Simulation summary

rev-vdW-DF2 run on Ni(CH3CH(CH2)CH3)(tmeda)Cl adsorbed on Al-terminated NiAl(100), tmeda: tetramethylethylenediamine (remark: some starts fell apart, so it may be short-lived) finished: Ni–Cl bond length in the adsorbate = 2.42 Å
rev-vdW-DF2 run on Ni(C2H5)Cl adsorbed on the (10-11) facet of Ni2Al3 with Al as the terminating layer finished: Ni–Cl bond length in the adsorbate = 2.35 Å